SnZrGeSiO8 in P-1, #2
functional: r²SCAN
remark: doubtful: the cell and its end members may not have kept one structure
energy of mixing from SnGe2SiO8 and Zr2SnSiO8 in the P-1 structure: 3.616 meV/atom